First-principles data

Task: estimate the RPBE result for the Si vacancy on Fe2P-structured Pd2Si(11-20) with Pd termination (ideal cut, lowest-energy termination) (remark: the same calculation in r2SCAN missed its lab check on pure metals' adatoms; its lowest form is Pd vacancy plus Pd on Si's site; a lower path may exist; this ideal face wouldn't be stable in equilibrium; the crystal distorts easily, so it may depend on the cell).
Answer: saddle-point energy relative to the unreconstructed defect (across [001]) 0.99 eV